Simulation summary

HfTiRe (space group I4mm) by r2SCAN meta-GGA → average volume per atom 17.7 A^3/atom